Simulation summary

Crystal  Symmetry  Theory  min. optical phonon freq. at Γ (imag. as negative) [cm-1]
InGaS₃  R32, No. 155  MACE-MPA-0 (machine-learned potential)  57.53